When Ta2Zn3Al14Ge (P4/nmm) is calculated with r²SCAN, the average interband ε2 from 800 to 2500 nm is 110.5, the ⟨σ_abs⟩/V over the 700–1350 nm band for a small sphere in H₂O is 1.9 μm² per μm³ and the ⟨σ_abs⟩/V over the 400–700 nm band for a small sphere in H₂O is 8.3 μm² per μm³. When Mg3HgTe4 (P-43m) is calculated with r2SCAN+rVV10, the calculated density is 4.83 g cm⁻³, the energy above the convex hull of competing phases is 10 meV atom⁻¹ and the cohesion energy is 2.83 eV per atom. We ran a learned potential, on a structure that the potential relaxed and DFT didn't on Zn4SbPI2 (I-42m) and found that its V_MLIP (MLIP-relaxed geometry, not DFT-relaxed) is 27.75 Å^3/atom, its ΔEf with both energy and relaxation from an ML potential instead of DFT is -0.354 eV per atom and its MLIP energy above competing phases (MLIP-relaxed structure, no DFT relaxation) is 37 meV atom⁻¹. We ran r²SCAN on Ir6Pb2Bi3S2 (R-3m) and found that its formation enthalpy is 0.1 eV per atom. We ran derived from AMSET without the carriers' screening of phonons (r2SCAN's bands fitted to HSE06's, with spin-orbit coupling), and from the phonons' Boltzmann equation (r2SCAN) on Mg2CdO3 (P-3m1) and found that its n-type zT_max at 900 K with κ_lat extrapolated from 300 K is 0.050. We ran G0W0 from r2SCAN on Mg2InSbTe2 (P63mc) (remark: or more) and found that its mh* (G0W0, heaviest direction) is 50 m0. When CaO2 (P42/mnm) is calculated with r²SCAN, the magnetic moment is 0.0 μB per atom. We ran r2SCAN+U on SrMn2O3 (Immm) and found that its calculated density is 5.18 g cm⁻³.